DFT results

PET-OMAD-S (machine-learned potential) predicts that ZnHgTe2 in #160 (+3% biaxial strain in the (0001) plane, other dimensions held) has a lowest optical phonon at the zone centre (negative if imaginary) of 29.26 cm⁻¹.
PET-OMat-S (machine-learned potential) predicts that Cr3TaNb2C6 in P-6 has an elastic constant C44 of 115.5 GPa.